Calculated properties

CH₃CH₂CH₂C(ads) → CH₃CH₂CHC(ads) + H(ads) on TiN(100) with mixed N/Ti termination by optB88-vdW//rev-vdW-DF2 (remark: not checked against measurements) -> reaction energy (each species adsorbed separately) 0.47 eV
the reaction CH3C(CH)C(CH2)CH3* + O* → CH3C(CH)C(CH)CH3* + OH* on Ru(10-11) by RPBE//rev-vdW-DF2 (remark: not checked against measurements) -> reaction energy (each species adsorbed separately) 0.08 eV
amorphous SiO2 with 4.1 OH per nm², reaction O-[C5H13O2Si]* + MoO2Cl2 → O-MoOCl2(O[C5H13O2Si])* at a full inhibitor layer of trimethoxy(propyl)silane (bound by Si(nPr)(OMe)3 + H* → SiC5H13O2* + CH4O; 2.8 per nm²), less one molecule per cell,, 1.45 nm² cell by rev-vdW-DF2//r2SCAN+rVV10 (remark: not checked against measurements; one patch of a glass that a learned potential made; the slab has a lower form) -> reaction energy (from the separated reactants to the adsorbed products) 0.00 eV
decomposition CH₃* → CH₂* + H* over Si-terminated PtSi(011), indexed with b < a < c by RPBE//rev-vdW-DF2 (remark: not checked against measurements) -> reaction energy (each species adsorbed separately) 1.00 eV
reaction Al(acac)(CH3)2* → Al(acac)(CH3)* + CH3* on Rh(211), acac: acetylacetonate by r2SCAN+rVV10//rev-vdW-DF2 (remark: this method puts whole depositions too far uphill; the slab's lower magnetic state isn't used) -> reaction energy (each species adsorbed separately) -1.36 eV
a-InGaZnO₄ with an OH site density of 6.9 sites/nm², reaction HfCl4 → HfCl3* + Cl* at a full inhibitor layer of aniline (bound by aniline + OH* → C6H6N* + H2O; 4.3 per nm²), slab cell with a surface area of 1.16 nm² by HSE06-D3(BJ)//r2SCAN+rVV10 (remark: not checked against measurements; one patch of a glass that a learned potential made; the slab has a lower form) -> reaction energy (from the separated reactants to the adsorbed products) 0.17 eV
surface reaction cyclo[CH(O)CHCHCHCHCH](ads) → cyclo[CCHCH(O)CHCHCH](ads) + H(ads) on Mo(321) by r2SCAN+rVV10//rev-vdW-DF2 (remark: not checked against measurements) -> reaction energy (each species adsorbed separately) -0.12 eV
reaction of adsorbed MoO₂(NH₃)Cl to form adsorbed MoO₂(HCl)(NH₂) at the molybdenum/nitrogen-terminated (001) face of beta-phase Mo₂N by optB88-vdW//rev-vdW-DF2 (remark: this method puts whole depositions too far uphill; a bond is so stretched that an adsorbate may be little more than its pieces) -> reaction energy (each species adsorbed separately) 1.49 eV
H/Si(001)-(2×1), reaction H* + H* → H2(g) (recombinative desorption) at neighbouring atoms of two dimers in one row (Si-H and C-H), lateral cell area of 2.36 nm² by RPBE//r2SCAN+rVV10 (remark: not checked against measurements) -> reaction energy (to the separated products) 2.49 eV, reaction energy (to the adsorbed products, before desorption) 2.50 eV, desorption energy of the gaseous product -0.01 eV
conversion of adsorbed Ti(N(CH₃)₂)2Cl₂ and Al(CH₃)₂Cl species into adsorbed Ti(N(CH₃)₂)2Cl and Al(CH₃)₂Cl₂ species on γ-TiAl(110) with Al termination by optB88-vdW//rev-vdW-DF2 (remark: this method puts whole depositions too far uphill) -> reaction energy (each species adsorbed separately) 0.15 eV
Ir(CO)₃* fragmentation step giving Ir(CO)₂* + CO* on an IrAl(110) slab with an Al/Ir mixed termination by RPBE//rev-vdW-DF2 (remark: this method puts whole depositions too far uphill) -> reaction energy (each species adsorbed separately) -0.68 eV
a-Si₃N₄ slab terminated by NH₂ (4.3 nm⁻²) and NH (4.3 nm⁻²), reaction [CH3O3S]* + HfCp(NMe2)3 → NMe2* + [CH3O3S]Hf(C5H5)(NMe2)2 (HfCp(NMe2)3 = (cyclopentadienyl)tris(dimethylamido)hafnium) at a full inhibitor layer of methanesulfonic acid (bound by MeSO3H + NH2* → CH3SO3* + NH3; 3.4 per nm²), less one molecule per cell,, slab cell with a surface area of 1.16 nm² by optB88-vdW//r2SCAN+rVV10 (remark: not checked against measurements; its edge-sharing tetrahedra may be unusually reactive; one patch of a glass that a learned potential made; the slab has a lower form) -> reaction energy (from the separated reactants to the adsorbed products) -1.16 eV, reaction energy (from the separated reactants to the separated products) -0.36 eV
a-HfO₂ with an OH site density of 6.7 sites/nm², reaction O-H* + Hf(NMe2)4 → O-Hf(NMe2)3* + HNMe2 (Hf(NMe2)4 = tetrakis(dimethylamido)hafnium) at a full inhibitor layer of methanesulfonic acid (bound by MeSO3H + OH* → CH3SO3* + H2O; 4.2 per nm²), slab cell with a surface area of 1.19 nm² by ωB97M-V//r2SCAN+rVV10 (remark: not checked against measurements; a surface atom is drawn up, over an unknown barrier; one patch of a glass that a learned potential made; other bonds change too) -> reaction energy (from the separated reactants to the adsorbed products) -1.32 eV, reaction energy (from the separated reactants to the separated products) -0.43 eV
the reaction SiHCl* → SiH* + Cl* on Si-terminated TaSi2(10-12) by rev-vdW-DF2 (remark: not checked against measurements) -> reaction energy (each species adsorbed separately) -0.40 eV
reaction Me-amd* + HI* → HMe-amd* + I* on Ir(111), HMe-amd: N,N'-dimethylacetamidine, Me-amd: N,N'-dimethylacetamidinate by optB88-vdW//rev-vdW-DF2 (remark: not checked against measurements) -> reaction energy (each species adsorbed separately) -1.51 eV
otherwise clean Si(001) 2×1 surface with one P atom in the nearest equivalent outermost-layer site not bonded to the site, reaction PH2* → PH* + H* (decomposition of an adsorbed fragment; the group's H moves to a surface Si atom that is two bonds from its site, and its P atom bonds to a surface Si atom that is bonded to its site) at the two atoms of one dimer (Si-PH2 and Si-H), lateral cell area of 2.36 nm² by rev-vdW-DF2//r2SCAN+rVV10 (remark: not checked against measurements; a bare dimer is flat rather than buckled in some state; its electronic state is in doubt) -> reaction energy 0.04 eV